First-principles data

According to HSE06, a B monovacancy in RbNa2BO3 (Pmmn) has a (2−/3−) charge transition level above the VBM of 4.04 eV and a (2−/3−) charge transition level below the CBM of 0.81 eV.
According to r2SCAN, the (100) surface of GdCoSi3 (I4mm) (ending in GdCoSi3 over GdCoSi3) has a local magnetic moment of the topmost Gd atoms of 7.06 Bohr magnetons.
At the r2SCAN+U level, CaNiP2O7 (P-1) shows a ΔHf of -2.60 eV/atom.
According to r2SCAN+U, the (110) facet of clinopyroxene CaCoSi2O6 (terminated by O (out of SiO2) over SiO (out of SiO2) and O, from the bulk band edges) has a CBM depth below vacuum of 3.52 eV.
At the HSE06 level, the (10-14) facet of ZrNb3(PO4)6 (R3) (terminated by O over 3 O, from the bulk band edges) shows an IP of 7.08 eV.
At the HSE06 level, the (010) facet of Cu2CdSnTe3Se (Cm) (terminated by CdSnTeSe over Cu, from the bulk band edges) shows a CBM depth below vacuum of 4.64 eV.
According to r2SCAN, the (100) surface of DyPtSb (F-43m) (ending in DySb over Pt, from the bulk band edges) (remark: 4f levels left out) has an IP of 3.48 eV.
At the r2SCAN level, the (010) facet of koutekite (Cu5As2) (terminated by Cu over Cu and As) shows a work function Φ of 4.60 eV.
According to r2SCAN, the (001) facet of SBN50 (BaSrNb4O12) (P4/mmm) (terminated by a half layer of BaO2 over Nb2O4) has a surface energy σ of 0.76 J/m^2.
According to r2SCAN with HSE06 band edges, an As atom occupying a S lattice site in Zn3P2S8 (P-4n2) (8i, frac. coords. 0.02 0.75 0.86, growth conditions minimizing the defect's E_form) has a defect formation enthalpy with the Fermi energy at midgap of 1.89 eV.
At the r2SCAN level, the (110) facet of chromium tetraboride (CrB4) (Immm) (terminated by 2 B over Cr) shows a work function Φ of 5.33 eV.
At the r2SCAN with HSE06 band edges level, a Nb self-interstitial in fergusonite yttrium orthoniobate (C2/c) shows an unpaired electron count at charge +5 of 0.00, an unpaired electron count at charge +4 of 1, an unpaired electron count at charge +3 of 0.00, an unpaired electron count at charge +2 of 1, an unpaired electron count at charge +1 of 0.00 and an unpaired electron count at charge 0 of 1.